DFT results

| Compound | Space group | Method | ΔEf [eV atom⁻¹] |
|---|---|---|---|
| hexagonal Ge1 Zr1 | P63/mmc | OFR2 | -0.65 |